Calculated properties

## amorphous Al2O3, reaction Al-O + HBr → Al-Br + H-O of one molecule with one Al-O bond, at one 1.91 Å bond picked as typical, with the attacked Al bonded to 5 O, and the leaving O to 4 Al at angles of 91°, 92° and 156° to the bond, in the product
r²SCAN+rVV10 results
remark: a learned potential made the glass; other bonds change too; the molecule falls apart with no barrier; the attacked bond doesn't fully break
net Bader charge of the aluminum atom under attack: 2.48 e
partial charge (Bader) on the leaving O: -1.55 e
net atomic charge of the molecule's Br from Bader analysis: -0.75 e
net Bader charge on the transferring H: 0.60 e